DFT results

## GaEt3 adsorbed on fluorinated anatase TiO2(101), with 5.2 terminal F and 5.2 bridging F per nm², associative (non-dissociative) adsorption at 0.86 nm⁻²
r2SCAN+rVV10 results
remark: not checked against measurements; partly dissociated, with a bond stretched by over 18%; the gap nearly closes, so it's sensitive to the cell and method
adsorption energy E_ads (negative = exothermic): -1.10 eV

## NiCp(NO) adsorbed on Al/Ni-terminated NiAl(110) precovered with 10.7 H per nm², 0.94 nm² cell
RPBE//rev-vdW-DF2 results
remark: the same calculation in rev-vdW-DF2 missed its lab check on clean surfaces; the layer rearranges into a higher form than its reference, and a lower one may exist
E_ads (negative if bound): -0.24 eV
change in adsorption energy relative to the clean surface (positive = weaker binding): 0.33 eV

## CH₃CH(CH₃)OH on Ru(0001) with 5.9 preadsorbed Cl atoms per nm², simulation cell of 1.02 nm² in the surface plane
rev-vdW-DF2 results
remark: this method missed its lab check on clean surfaces
E_ads (negative if bound): -0.97 eV
change in adsorption energy relative to the clean surface (positive = weaker binding): -0.06 eV

## MoCl4 adsorbed on Mo(321) precovered with 7.2 CO per nm², 1.11 nm² cell
r2SCAN+rVV10//rev-vdW-DF2 results
remark: the same calculation in rev-vdW-DF2 missed its lab check on clean surfaces; the layer rearranges into a higher form than its reference, and a lower one may exist
E_ads (negative if bound): -3.80 eV

## IrCl(CO)3 adsorbed on Ir(111) precovered with 11.6 Al per nm², 1.03 nm² cell
r2SCAN+rVV10//rev-vdW-DF2 results
remark: the same calculation in rev-vdW-DF2 missed its lab check on clean surfaces; the surface itself rearranges; an adsorbed state may be short-lived; it may split as it lands; the search may have missed a lower arrangement of the layer
E_ads (negative if bound): -2.32 eV
change in adsorption energy relative to the clean surface (positive = weaker binding): 1.63 eV

## MeOH adsorbed on bare amorphous HfO2, coverage 0.84 per nm², intact
RPBE-D3//r2SCAN+rVV10 results
remark: not checked against measurements; one small patch, and a learned potential made the glass; at best metastable, as a reacted form is lower in r2SCAN+rVV10
adsorption energy E_ads (negative = exothermic): -1.48 eV

## atomic Cl adsorbed on Si-terminated IrSi(011) (axes b < a < c) precovered with 4.4 PF3 per nm², 1.57 nm² cell
optB88-vdW//rev-vdW-DF2 results
remark: the same calculation in rev-vdW-DF2 missed its lab check on clean surfaces
E_ads (negative if bound): -3.35 eV
change in adsorption energy relative to the clean surface (positive = weaker binding): 0.25 eV

## Al(dmap)Cl2 adsorbed on Al-terminated Ni2Al3(10-11), dmap: 1-dimethylamino-2-propoxide
rev-vdW-DF2 results
remark: this method missed its lab check
E_ads (negative if bound): -2.10 eV
energy of formation with respect to Al(s), CH₄(g), H₂O(g), NH₃(g), HCl(g) and H₂(g): -1.60 eV

## H₂ adsorbed at the bare (101̄0) facet of GaN, associative (non-dissociative) adsorption at 1.01 nm⁻²
HSE06-D3//r2SCAN+rVV10 results
remark: not checked against measurements; at best metastable, as a reacted form is lower in r2SCAN+rVV10
adsorption energy E_ads (negative = exothermic): -0.19 eV

## RhCl₃ adsorbed on the Rh(111) surface precovered with 7.0 × 10^14 CH₃/cm², simulation cell of 1.01 nm² in the surface plane
RPBE//rev-vdW-DF2 results
remark: the same calculation in rev-vdW-DF2 missed its lab check on clean surfaces
E_ads (negative if bound): -1.34 eV

## CO adsorbed on fluorinated MgO(111), with 13.1 bridging F per nm², coverage 1.09 per nm², intact
RPBE-D3//r2SCAN+rVV10 results
remark: not checked against measurements
adsorption energy E_ads (negative = exothermic): -0.13 eV

## CH₃ on RuAl(100), Al termination, precovered with 2.5 (EtCp) per nm², simulation cell of 1.61 nm² in the surface plane
r2SCAN+rVV10//rev-vdW-DF2 results
remark: the same calculation in rev-vdW-DF2 missed its lab check on clean surfaces; the layer rearranges into a higher form than its reference, and a lower one may exist; the search may have missed a lower arrangement of the layer
E_ads (negative if bound): -1.70 eV

## AlH₂(CH₃) adsorbed on θ-CuAl₂(101) (Al/Cu-terminated)
r2SCAN+rVV10//rev-vdW-DF2 results
remark: the same calculation in rev-vdW-DF2 missed its lab check
E_ads (negative if bound): -1.84 eV
formation energy with Al(s), CH₄(g) and H₂(g) as reference states: -0.09 eV

## HNMe2 adsorbed on GaAs(100)-(2×2), ending in As dimers with one H each, associative (non-dissociative) adsorption at 0.78 nm⁻²
r2SCAN+rVV10 results
remark: not checked against measurements
adsorption energy E_ads (negative = exothermic): -0.54 eV

## NiCl₂/NiSi(010) (Ni/Si-terminated, axis convention b < a < c)
optB88-vdW//rev-vdW-DF2 results
remark: the same calculation in rev-vdW-DF2 missed its lab check; some starts fell apart, so it may be short-lived
E_ads (negative if bound): -3.70 eV
formation energy with Ni(s), HCl(g) and H₂(g) as reference states: -2.43 eV

## Ti(NMe2)4 adsorbed on fluorinated β-Ga2O3(010), with 2.9 terminal F and 8.7 bridging F per nm², associative (non-dissociative) adsorption at 0.73 nm⁻²
HSE06-D3//r2SCAN+rVV10 results
remark: not checked against measurements; the surface is metastable, as it has a lower form
adsorption energy E_ads (negative = exothermic): -3.42 eV